DFT results

aqueous conversion of [Ta(NO2)(OH)4(H2O)] (distorted octahedral, singlet, ligand bound by 1 O) to [Ta(NO2)(OH)4(H2O)] (pentagonal bipyramidal, singlet, ligand bound by 2 O), ligand, in any protonation state: nitrite by ωB97M-V/SMD//B3LYP-D4 with no outer waters (remark: not checked against measurements) -> ΔG° at 25 °C 3.3 kJ mol⁻¹